Crystal & Symmetry & Functional & Remark & Net magnetic moment [μB per atom] \\
\hline
Bi$_{2}$FeAlO$_{6}$ & R3, rhombohedral & LAK & not the ground state & 0.5 \\